First-principles data

lutetium metaphosphate (LuP3O9) (space group Cc) / r²SCAN / elastic stiffness constant C44: 35.5 GPa / elastic stiffness constant C55: 29.9 GPa / elastic stiffness constant C66: 41.8 GPa / elastic stiffness constant C15: -17.9 GPa / elastic stiffness constant C25: -3.4 GPa / elastic stiffness constant C35: -3.4 GPa
La3PN (space group P21/m) / r²SCAN+rVV10 / elastic stiffness constant C44: 22.4 GPa / elastic stiffness constant C55: 31.0 GPa / elastic stiffness constant C66: 13.1 GPa / elastic stiffness constant C15: -6.2 GPa / elastic stiffness constant C25: -9.8 GPa / elastic stiffness constant C35: -8.2 GPa